{"compound": "hexagonal BaCuSb(11-20) surface", "space_group": "#194", "system": "6.8 Å film", "method": "N12-SX", "theoretical band gap [eV]": 1.0}
{"compound": "trigonal YZr3C2S2(11-20) surface", "space_group": "#156", "system": "3.4 Å film", "method": "HSE06", "theoretical band gap [eV]": 0.0}
{"compound": "Pd2Au3Sn2", "space_group": "C2/m", "system": "(010) surface, 5.2 Å film", "method": "HSE12s", "theoretical band gap [eV]": 0.0}
{"compound": "orthorhombic SiS", "space_group": "#36", "method": "r2SCAN+D3(BJ)", "theoretical band gap [eV]": 0.2}
{"compound": "hexagonal CaPtP(11-20) surface", "space_group": "#194", "system": "6.0 Å film", "method": "r2SCAN", "theoretical band gap [eV]": 0.0}
{"compound": "orthorhombic YAlN2(010) surface", "space_group": "#33", "system": "3.5 Å film", "method": "r2SCAN", "theoretical band gap [eV]": 2.0}
{"compound": "rhombohedral CsSr2O6I", "space_group": "#146", "method": "HSE06", "theoretical band gap [eV]": 4.1}
{"compound": "monoclinic Li2PbGeS3Se", "space_group": "#8", "method": "HSE06", "theoretical band gap [eV]": 2.8}
{"compound": "tetragonal CdGa2SiAs4", "space_group": "#121", "method": "HSE06", "theoretical band gap [eV]": 1.3}
{"compound": "cubic Ca8Rh(111) surface", "space_group": "#225", "system": "6.4 Å film", "method": "HSE06", "theoretical band gap [eV]": 0.0}
{"compound": "orthorhombic Ca2SiTe3Se", "space_group": "#38", "method": "HSE06", "theoretical band gap [eV]": 0.0}
{"compound": "tetragonal Ti2Ir(100) surface", "space_group": "#139", "system": "7.6 Å film", "method": "PBEsol", "theoretical band gap [eV]": 0.0}